Simulation summary

TiMnTe4 [C2/m] (at 4 GPa) was studied in r2SCAN+rVV10, where its volume equals 24.8 A^3/atom.

Cd$_4$S$_4$SeZn [R3m, rhombohedral] was studied in PBEsol, where its volume equals 24.3 A^3/atom.